LAK on r2SCAN geometries run on reduced-density amorphous InGaZnO4 (ρ = 5.53 g cm⁻³), Zn atom (bonded to 4 O; 2.16 Å from the defect) at an O vacancy (charge 0; the missing O was bonded to 1 In, 1 Ga and 1 Zn; nearest metals Zn at 2.2 Å, In at 2.2 Å, Ga at 2.6 Å, Zn at 3.2 Å and Zn at 3.3 Å) (remark: such values missed their lab check; a learned potential made the glass; it may ionize in a larger cell) finished: quadrupole coupling C_Q of ⁶⁷Zn = -33.1 MHz